Calculated properties

At the r2SCAN+rVV10 level, C38H22Br2N2O6Zn [P-1] shows a C 2p orbital occupancy per atom of 2.7, a normalized first moment of the occupied C 2p projected density of states about the VBM of -5.16 eV, an O 2p orbital occupancy per atom of 4.7, a normalized first moment of the occupied O 2p projected density of states about the VBM of -3.66 eV, a Br 4p orbital occupancy per atom of 5.0 and a normalized first moment of the occupied Br 4p projected density of states about the VBM of -2.67 eV. At the DFT-r2SCAN level, Pr3Cu4Sn4 [Immm] shows a free-carrier plasma energy without interband screening of 2.94 eV, a minimum unscreened plasma energy over polarizations of 2.42 eV, a lowest volume plasmon energy E_p of 13.63 eV, a percentage of solar radiation absorbed by an opaque slab of 50 %, a T_vis of a 10 nm film of 24 % and a bandwidth of hyperbolic dispersion of 0.00 eV.